DFT results

Crystal & Case & Theory & Remark & Energy of the segregated solute minus that of the solute on a substitutional site in bulk Mo [eV] \\
\hline
Sn at the Σ9 (114)[1-10] symmetric tilt grain boundary in bcc Mo & substituting for Mo 1.9 Å from the boundary plane, one solute atom per 0.84 nm² & DFT (r2SCAN) & this method missed its lab check & -0.52 \\